According to r²SCAN+U+rVV10, monoclinic MnMgRbCl6 [No. 5] has an electron mass (along b) of 6.1 m_e, an electron mass (at 2° from [101]) of 8.6 m_e and an electron mass (at 4° from [10−1]) of 34 m_e.
According to DFT-r2SCAN, monoclinic ordered Cs0.5Rb1.5CdGe [No. 6] has an electron mass (along b) of 0.38 m_e, an electron mass (at 7° from [10−1]) of 0.46 m_e and an electron mass (at 8° from [101]) of 0.86 m_e.
At the r²SCAN+rVV10 level, tetragonal CH2N4O [No. 92] shows an electron mass (in the ab plane) of 4.9 m_e.
According to r²SCAN+U, orthorhombic ordered Ba0.375Sr0.625MoO3 [No. 16] has an electron mass (along a) of 0.48 m_e, an electron mass (along c) of 9.7 m_e and an electron mass (along b) of 13 m_e.